Al(CH3CH(CH2)CH3)2(Me-amd) on Al/Co-terminated CoAl(110), Me-amd: N,N'-dimethylacetamidinate; rev-vdW-DF2 (remark: the program warned about an electronic state); d_min(Al–Co), adsorbate Al to surface Co 2.41 Å; shortest Al(adsorbate)–Al(surface) bond length 3.04 Å; d_min(N–Co), adsorbate N to surface Co 2.01 Å; d_min(N–Al), adsorbate N to surface Al 2.04 Å; intra-adsorbate Al–C bond length 2.03 Å; longest C–C bond in the adsorbed species 1.54 Å